First-principles data

wurtzite CdS in P63mc by SevenNet-0 (machine-learned potential) -> elastic constant C44 11.55 GPa, Poisson's ratio (Hill average) 0.380, longitudinal speed of sound in a polycrystal 3.910 km/s, transverse speed of sound in a polycrystal 1.720 km/s, elastic Debye temperature 194.5 K [measured: C44 15.04 GPa (wurtzite), Poisson's ratio 0.38, longitudinal speed of sound 4.5 km/s (single crystal, 300 K, piezoelectrically active mode), transverse speed of sound 1.79 km/s, Debye temperature 210 K (300 K)]
ordered InP0.25As0.5Sb0.25 in #38 by GFN1-xTB (tight binding) -> volume 28.8 Å³ per atom
Bi2SeTe2, 2D slab by DFT (LDA) -> mean in-plane Young's modulus of the sheet 58.06 N/m
GaAl2Sb3 in #119 by DFT-PBEsol -> elastic constant C44 37.36 GPa
ordered HfVSi1.5Ge0.5 in #6, +2.4% biaxial strain in the (001) plane by DFT (r2SCAN) -> volume 15.7 Å³ per atom
SrGa2P2 in #194 by PET-OMAD-S (machine-learned potential) -> formation energy -0.67 eV per atom
4H-Ge in P63/mmc, +2.25% biaxial strain in the (10-10) plane by MACE-MPA-0 (machine-learned potential) -> lowest optical phonon at the zone centre (negative if imaginary) 55.75 cm⁻¹
TiWRh2 in #123, +1.6% biaxial strain in the (001) plane by DFT-PBEsol -> density of states within about 0.2 eV of the Fermi level 0.897 states/eV per atom, mean Fermi velocity 3.625 10⁵ m/s, energy relative to the unstrained cell 8.648 meV/atom, mean in-plane stress, positive in tension 6.120 GPa